Within hybrid DFT (HSE06), the (Fe_Ga–Sn_Ga) defect complex in wurtzite gallium nitride (space group P63mc) (charge +1, spin 5/2, about Cs symmetry, nucleus: Fe with 4 N at 1.95 to 1.99 Å, part of the defect and with the most spin) (remark: transition-metal guests' couplings missed their lab check; the orbital term is left out, and may be large) is found to have a ⁵⁷Fe Fermi contact coupling of -15.2 MHz and an anisotropic ⁵⁷Fe hyperfine coupling constant b (A∥ = a + 2b) of 0.04 MHz.
The Fe_Si defect in zinc blende Si0.5Ge0.5 (an ordered alloy, charge 0, spin 2, about C3v symmetry, nucleus: Fe with 4 Ge at 2.42 to 2.47 Å, part of the defect and with the most spin) was studied in hybrid DFT (HSE06) (remark: transition-metal guests' couplings missed their lab check; the orbital term is left out, and may be large), where its ⁵⁷Fe Fermi contact coupling equals -6.67 MHz and its anisotropic ⁵⁷Fe hyperfine coupling constant b (A∥ = a + 2b) equals -0.94 MHz.
Within DD-PBE0 on HSE06 geometries, the Fe_Hf defect in hafnon (hafnium silicate) (charge -2, spin 2, about D2d symmetry, nucleus: Fe with 8 O at 2.16 to 2.39 Å, part of the defect and with the most spin) (remark: transition-metal guests' couplings missed their lab check; the orbital term is left out, and may be large) is found to have a ⁵⁷Fe Fermi contact coupling of -23.2 MHz and an anisotropic ⁵⁷Fe hyperfine coupling constant b (A∥ = a + 2b) of 5.80 MHz.
Fe on Y's site in cubic Y2O3 (space group Ia-3) (charge -1, spin 2, on the Y site with 6 O at a mean 2.28 Å, about Ci symmetry, nucleus: Fe with 6 O at 2.22 to 2.31 Å, part of the defect and with the most spin) was studied in DD-PBE0 on HSE06 geometries (remark: transition-metal guests' couplings missed their lab check; the orbital term is left out, and may be large), where its ⁵⁷Fe Fermi contact coupling equals -22.9 MHz and its anisotropic ⁵⁷Fe hyperfine coupling constant b (A∥ = a + 2b) equals -5.42 MHz.